Computed values

Cu10PtNi5 [Cmmm] | DFT (r2SCAN) | density: 10.23 g/cm³ | mean distance to the nearest neighbour: 2.481 Å | lattice constant a: 7.079 Å | lattice constant b: 10.17 Å | lattice constant c: 5.069 Å | mean distance from the Pt site to its 12 nearest neighbours: 2.565 Å
LiGaMn2O6 [R3], spins alternating (0001) planes | DFT (r2SCAN) | density: 5.160 g/cm³ | mean distance to the nearest neighbour: 1.880 Å